Zr3RuSi3 in Pnma, no. 62 by DFT-r2SCAN -> mean energy of a set of vacancies 2.31 eV